At the RPBE//rev-vdW-DF2 level, the reaction Ru(PhEt)(chd)* → Ru(PhEt)* + chd* on Ru(10-15) precovered with 1.2 PhEt per nm² (1.69 nm² cell, PhEt: ethylbenzene, chd: 1,3-cyclohexadiene) (remark: an adsorbate's ring lies on the surface, and has nearly left its metal; close to its periodic image, so may depend on the cell's size) shows an activation barrier from the adsorbed reactant of 0.35 eV.
At the r²SCAN+rVV10//rev-vdW-DF2 level, the elementary step BH2* + * → BH* + H* on Rh(100) (remark: the same calculation in rev-vdW-DF2 missed its lab check) shows an activation barrier from the adsorbed reactant of 0.17 eV.
According to r²SCAN+rVV10//rev-vdW-DF2, AlClI3* → AlClI2* + I* over the clean Al-terminated D023-ZrAl3(110) surface (remark: the same calculation in rev-vdW-DF2 missed its lab check; an earlier saddle may be higher) has an activation barrier from the adsorbed reactant of 0.15 eV.
At the optB88-vdW//rev-vdW-DF2 level, the elementary step CH2CF2* + * → CHCF2* + H* on Ir(100) (remark: the same calculation in rev-vdW-DF2 missed its lab check) shows an activation barrier from the adsorbed reactant of 0.50 eV and an energy of the transition state relative to the gas-phase reactant of -1.15 eV.
According to r²SCAN+rVV10//rev-vdW-DF2, the reaction SiHF3* → SiHF2* + F* on Si/Ti-terminated Ti5Si3(0001) (remark: the same calculation in rev-vdW-DF2 missed its lab check; run without spin, with rev-vdW-DF2's change with spin added; the program warned about an electronic state; the barrier may be too low, as DFT didn't follow the whole path; it probably has a faster way to split) has an activation barrier from the adsorbed reactant of 0.31 eV and an energy of the transition state relative to the gas-phase reactant of -1.79 eV.
According to RPBE//rev-vdW-DF2, CH2OH* → HCHO* + H* on Al/Cu-terminated η2-CuAl(001) (axes b < c < a) has an activation barrier from the adsorbed reactant of 0.73 eV.
At the r²SCAN+rVV10//rev-vdW-DF2 level, the bond-breaking step that turns adsorbed SiH3N(CH3)2 into adsorbed SiH2N(CH3)2 plus hydrogen adatom on Co/Si-terminated CoSi2(110) (remark: the same calculation in rev-vdW-DF2 missed its lab check; an adsorbed state has a lower form, perhaps behind a barrier; it probably has a faster way to split; DFT didn't follow the whole path) shows an activation barrier from the adsorbed reactant of 0.19 eV.
According to RPBE//rev-vdW-DF2, the reaction TaH(NH2)Cp2* → Ta(NH2)Cp2* + H* on N-terminated ε-TaN(10-11) (remark: an adsorbate's ring lies on the surface, and has nearly left its metal) has an activation barrier from the adsorbed reactant of 0.27 eV.